| crystal | case | theory | remark | result |
|---|---|---|---|---|
| dissociation of adsorbed CO2 into adsorbed CO and O on Mo(110) | - | harmonic transition-state theory on r2SCAN+rVV10//rev-vdW-DF2 | the same calculation in rev-vdW-DF2 missed its lab check on barriers | log10 of the rate constant of the forward reaction in s⁻¹ at 200 °C 10.6; log10 of the rate constant of the forward reaction in s⁻¹ at 300 °C 11.2; log10 of the rate constant of the forward reaction in s⁻¹ at 400 °C 11.5; 300 °C reverse rate constant per site at unit coverages, log10(k/s⁻¹) -3.8; log10 of the probability of reaction per surface impingement from the gas at 300 °C 0.0 |
| reaction Ru(PhEt)* + O* → Ru(cyclo[C(CH2CH2)CHCHCHCHCH])* + OH* on Ru(10-15) | PhEt: ethylbenzene | harmonic transition-state theory on optB88-vdW//rev-vdW-DF2 | the same calculation in rev-vdW-DF2 missed its lab check on barriers | base-10 logarithm of the per-site forward rate constant in s⁻¹ at 200 °C and unit coverages -6.3; base-10 logarithm of the per-site forward rate constant in s⁻¹ at 300 °C and unit coverages -3.1; base-10 logarithm of the per-site forward rate constant in s⁻¹ at 400 °C and unit coverages -0.8; 300 °C reverse rate constant per site at unit coverages, log10(k/s⁻¹) -2.8 |